## Pd₂Ni₂La₃Si₄ (Immm)
DFT (r2SCAN) results
interband part of Im ε(ω) at a photon energy of 0.5 eV: 75
interband part of Im ε(ω) at a photon energy of 0.75 eV: 36
interband part of Im ε(ω) at a photon energy of 1 eV: 28
interband part of Im ε(ω) at a photon energy of 1.25 eV: 21
interband part of Im ε(ω) at a photon energy of 1.5 eV: 16
interband part of Im ε(ω) at a photon energy of 2 eV: 10

## TiCaN₂ (R3̄m)
DFT (r2SCAN) results
shortest Ti–N distance: 2.12 Å
shortest Ca–N distance: 2.42 Å

## C₁₀H₁₁Br₂CuNO₅S (P1̄)
r2SCAN+rVV10 results
C 2p electron count per atom (filled states): 2.7
centre of gravity of the occupied C 2p states with respect to the top of the valence band: -5.65 eV
O 2p electron count per atom (filled states): 4.8
centre of gravity of the occupied O 2p states with respect to the top of the valence band: -4.32 eV
S 3p electron count per atom (filled states): 1.4
centre of gravity of the occupied S 3p states with respect to the top of the valence band: -7.32 eV

## CuAu2InTe4 (I-42m)
r2SCAN+rVV10 results
width of the hyperbolic region: 0.00 eV
average imaginary part of the interband relative permittivity (800–2500 nm): 12

## PaGdBa₂O₆ (C2/m)
DFT (r2SCAN) results
principal component of the electric field gradient at the barium site: -8.05 ×10²¹ V/m²
η of the EFG at Ba: 0.60
Ba quadrupolar coupling constant CQ (absolute value): 45.9 MHz
highest Ba NQR frequency: 24.3 MHz
principal component of the electric field gradient at the gadolinium site: -4.49 ×10²¹ V/m²
η of the EFG at Gd: 0.35

## Ti₃AgBa₄O₁₂ (Im3̄m)
DFT (r2SCAN) results
shortest Ti–O distance: 1.93 Å
shortest Ag–O distance: 2.10 Å
shortest Ba–O distance: 2.85 Å

## GaNiBa (C2/m)
r2SCAN+rVV10 results
Ni quadrupolar coupling constant CQ (absolute value): 18.5 MHz
highest Ni NQR frequency: 10.1 MHz
principal component of the electric field gradient at the gallium site: 5.63 ×10²¹ V/m²
η of the EFG at Ga: 0.29
Ga quadrupolar coupling constant CQ (absolute value): 23.3 MHz
highest Ga NQR frequency: 11.8 MHz

## Pu₂TlLiTe₄ (Cm)
r2SCAN+rVV10 results
absolute difference between majority- and minority-spin VBM energies: 0.01 eV
energy of the other spin channel's band edge above the conduction band minimum: 0.00 eV

## V2Ru3Pt3 (Pmmm)
DFT (r2SCAN) results
average Bader volume per V atom: 9.0 Å³
average Bader volume per Ru atom: 14.4 Å³
average Bader volume per Pt atom: 16.7 Å³

## DyPt2Si2 (I4/mmm)
DFT (r2SCAN) results
bulk resistivity times mean free path along the axis where the product is largest: 12.5 ×10⁻¹⁶ Ω m²

## CoHf₂Ge₂ (C2/m)
DFT (r2SCAN) results
density of states at the Fermi level with spin-orbit coupling: 0.57 per eV per atom

## Ga₂InY₆ (Immm)
DFT (r2SCAN) results
width of the hyperbolic region: 0.00 eV
average imaginary part of the interband relative permittivity (800–2500 nm): 34

## Cu4ScS4 (I-42m)
DFT (r2SCAN) results
average Bader volume per Cu atom: 14.0 Å³
average Bader volume per Sc atom: 9.9 Å³
average Bader volume per S atom: 23.7 Å³

## HgTlBr₅ (C2/c)
r2SCAN+rVV10 results
shortest Tl–Br distance: 2.59 Å
shortest Hg–Br distance: 2.69 Å

## Ca3P2 (P-3m1)
r2SCAN+rVV10 results
ab-plane hole mass: 2.0 m_0
mh* (∥ c): 0.31 m_0

## In₃AgSr (Cmcm)
DFT (r2SCAN) results
orbital-resolved DOS at EF for Sr 4d (eV⁻¹ per Sr atom): 0.37
orbital-resolved DOS at EF for Ag 4d (eV⁻¹ per Ag atom): 0.044
orbital-resolved DOS at EF for In 5s (eV⁻¹ per In atom): 0.055
orbital-resolved DOS at EF for In 5p (eV⁻¹ per In atom): 0.37